Simulation summary

When F diffusion along the coincidence interface of Rh(111) with TiN(001) (matched at 16:11 surface cells, rotated by 4.3°, TiN strained by 2.4% and -0.8%) is calculated with PBEsol (remark: the same calculation in r2SCAN missed its lab check; an idealized interface), the migration barrier of the F_Rh–V_Rh complex in the [-101] direction is 2.08 eV, the migration barrier of the F_Rh–V_Rh complex in the [1-21] direction is 2.08 eV, the fluorine interstitial migration energy in the [-101] direction is 0.95 eV and the fluorine interstitial migration energy in the [1-21] direction is 0.95 eV. We ran r2SCAN on Ga at an Ta site in a-TaC (mean over sites) (remark: not checked against measurements; a learned potential made the glass; some hops differ from the host atom's; some hops don't start from their lowest state; sites were chosen for an easy hop of the host's atom) and found that its binding energy to a neighboring Ta vacancy (positive = attractive) is 0.71 eV. When Ba-site-substituted BaTiO3 in the perovskite structure (4 Pb per 8 f.u.) (one quasi-random cell, stress-free, space group P42mc, pseudocubic axes a ≤ b ≤ c) is calculated with r2SCAN+rVV10 (remark: this method missed its lab check; the cell is polar, so this may be a frozen ferroelectric's response), the soft-mode frequency along the a axis is 85 cm-1, the soft phonon frequency for polarization along b is 85 cm-1, the soft-mode frequency (E ∥ c) is 86 cm-1, the ratio of the soft-mode dielectric strength to the ionic permittivity along a is 0.14, the proportion of the ionic dielectric response along b arising from the soft phonon is 0.14 and the relative contribution of the soft mode to the lattice dielectric constant along c is 0.14. When the reaction cyclo[C(CH3)(SiCl)CHCHCHCH]* → (MeCp)* + SiCl* on Si-terminated ZrSi2(021) (axes c < a < b) is calculated with r2SCAN+rVV10//rev-vdW-DF2 (remark: not checked against measurements), the ΔrE for separately adsorbed species is -0.92 eV. We ran HISS on a V_Ga-Al_Ga pair in α-GaN (net spin 3 μB at charge 0 and 2 μB at charge -1) (remark: the spin is unsure; from an extrapolated curve; such barriers missed their lab check, and real ones can be far lower) and found that its classical barrier to electron trapping by the defect in charge state 0, from configuration-coordinate curves is 0.82 eV and its classical hole-capture energy barrier from the crossing of the configuration-coordinate curves, initial charge -1 is 0.54 eV. We ran r2SCAN ΔSCF on HSE06 geometries on an O atom (bonded to 1 Zn at 1.98 Å and 2 Hf at 2.02 to 2.04 Å; 2.2 Å from the defect's centre; 1.5 Å into the amorphous HfO2 from the interface) at an O vacancy with added NH (charge +2; 0.4 Å into the amorphous In3GaZn2O8 from the interface) in a stack of HfO2 on In3GaZn2O8 (both amorphous) (remark: atoms' shifts narrowly missed their lab check; one small model of the interface; includes a wider rearrangement of the stack; the passivant doesn't stay bonded at the defect; a lower structure may be missing) and found that its O 1s core-level shift (CLS) referenced to the same atom in the defect-free cell is 0.59 eV. When an O atom (neighbours Ga at 1.79 Å (which has 4 O), In at 2.02 Å (5 O), In at 2.12 Å (6 O)) in amorphous indium-gallium oxide (1:2 In:Ga) (defect-free, quenched sample 3, 1 eV broadening, energy scale calibrated to ZnO's measured peak) is calculated with r2SCAN with half a core hole (remark: not checked against measurements; a learned potential made the glass), the maximum cross-section σ_max of the 1st of 3 O K-edge absorption peaks is 0.89 Mb, the O K-edge XANES peak height (absolute cross section, 2nd of 3 peaks) is 0.81 Mb and the oxygen K-edge X-ray absorption cross section at peak 3 of 3 is 1.08 Mb. When an O atom (bonded to 2 Ga and 1 Zn; 3.69 Å from the defect) at interstitial H (charge +1; as a hydroxyl; nearest metals Ga at 2.5 Å, Ga at 2.5 Å, Zn at 2.9 Å, In at 3.0 Å and In at 3.9 Å) in amorphous In-Ga-Zn-O (In:Ga:Zn = 1:2:1) is calculated with LAK on r2SCAN geometries (remark: such values missed their lab check; a learned potential made the glass), the nuclear quadrupole coupling constant C_Q of ¹⁷O is 4.68 MHz.